Calculated properties

Our DFT code (LDA) gives Pt on 2-plane ZnS on Ge(110) an electron barrier of 0.923 eV, a log10 of the density of mid-gap states of 13.70 per eV and cm² and a work of separation of 1.21 J/m².

r²SCAN predicts that famatinite Cu3SbS4 (space group I-42m) has a net magnetic moment of 0.0 μB per atom.

GGA-PBE gives the (103) surface of Ti2Os (space group I4/mmm) a surface energy of 2.3 J/m².

Our DFT code (r2SCAN) predicts that ZnTe, doped with 10^17.8 cm⁻³ P, grown at 900 °C with anion share 0.35 (remark: in holes, at the solubility limit) has a log10 of the doping limit per cm³ of 20.20.

GGA-PBE gives ThOsSi (space group P4/nmm) a density of 12.00 g/cm³, an energy above competing phases of -1 meV/atom, a cohesive energy of 7.09 eV/atom and a states at Fermi level of 0.67 per eV per atom.

r²SCAN predicts that HfCd (space group P4/nmm) has a volume of 21 Å³ per atom.

GGA-PBE gives TiN on a 1.8 nm/0.7 nm HfO2/SiO2 gate dielectric (3 N in the O plane) a work of separation of 6.93 J/m².

GGA-PBEsol predicts that 2.6 µm of 2H-AlGaN2, doped to 1e16 cm⁻³ has an energy above the binaries of 7.9 meV per atom.

r2SCAN+rVV10 gives LaAlN2 (space group P21/c) a density of 5.52 g/cm³, an energy above competing phases of 67 meV/atom and a cohesive energy of 5.98 eV/atom.

VASP (PBEsol with hybrid band edges) gives ZnTe:As (N_As = 10^16.75 cm⁻³, T_growth = 500 °C, anion share = 0.1) (remark: in holes, at the solubility limit) a log10 of the doping limit per cm³ of 18.14.

r²SCAN gives Cs2Mg2(SO4)3 (space group P3) a density of 3.17 g/cm³, an energy above competing phases of 55 meV/atom and a cohesive energy of 4.54 eV/atom.

r2SCAN+rVV10 predicts that the (100) surface plane of rock-salt BaO (space group Fm-3m) has a surface energy of 0.5 J/m².

r2SCAN ΔSCF with a full core hole predicts that the +1.5%-strained H3CO–Si–Si(O)–H dimer configuration has a Si 2p shift of the left atom of 0.71 eV and a Si 2p shift of the right atom of 0.63 eV.

r2SCAN+rVV10 gives BaPtZn (space group P4/nmm) a formation energy of -0.7 eV per atom.

r²SCAN predicts that IrGa2 (space group Fm-3m) has a density of 10.85 g/cm³, an energy above competing phases of 71 meV/atom, a cohesive energy of 4.70 eV/atom and a states at Fermi level of 0.41 per eV per atom.

r²SCAN predicts that AgNbSe3 (space group Cmcm) has a formation energy of -0.6 eV per atom.

r2SCAN+rVV10 gives CeThO4 (space group R-3m) a density of 8.70 g/cm³, an energy above competing phases of 98 meV/atom and a cohesive energy of 7.59 eV/atom.

PBEsol, harmonic predicts that CsHf2N3 (space group P-3m1) has a lowest optical phonon at Γ (negative if imaginary) by PBEsol of 49 cm⁻¹, a highest phonon at Γ without the LO shift by PBEsol of 615 cm⁻¹, a lowest phonon among the waves that double the cell (negative if imaginary) by PBEsol of 28 cm⁻¹, a most imaginary phonon (negative, or 0 if there is none) by PBEsol of 0 cm⁻¹, a top of the phonon spectrum by PBEsol of 651 cm⁻¹ and a mean phonon frequency by PBEsol of 305 cm⁻¹.

r2SCAN+rVV10, averaged at 300 K predicts that CsSn2O2F5 (space group Cmmm) has a mean hole mass of 9.64 mₑ.

r²SCAN gives LuYPt2 (space group Fm-3m) (no spin) a density of 13.30 g/cm³, a cohesive energy of 6.25 eV/atom and a states at Fermi level of 0.493 per eV per atom.

r2SCAN+rVV10 predicts that BaIn3I5 (space group Cmcm) has a volume of 41 Å³ per atom.

r²SCAN predicts that Ni2AsTe2 (space group P63mc) has a volume of 20 Å³ per atom.

Our DFT code (r2SCAN) gives BAs:Be (N_Be = 10^19.75 cm⁻³, T_growth = 800 °C, anion share = 1) (remark: an upper limit) a log10 of the compensating charge per cm³ of 12.

Our DFT code (PBE) gives Ta Σ3(111) with Si a segregation energy of -2.03 eV per solute, an embrittling potency of -0.603 eV per solute, a segregation energy of the least bound solute of -2.03 eV and a boundary expansion of 0.496 Å.